Calculated properties

| Formula | Symmetry | Functional | Mass per unit volume [g/cm^3] | Energy above the convex hull of competing phases [meV per atom] | Cohesive energy E_c [eV atom⁻¹] |
|---|---|---|---|---|---|
| strontium ferrate(VI) | I41/a | DFT-r2SCAN | 4.18 | 69 | 4.81 |